We ran r²SCAN fit to orders, Monte Carlo on Cr2SeS2 (space group C2/c) (transition: Curie) and found that its Curie point from a fit to magnetic orderings is 277 K.
When Tl2CoFeO6 (space group R3) (transition: Curie) is calculated with r²SCAN+U fit to orders, Monte Carlo, the Curie point from a fit to magnetic orderings is 142 K.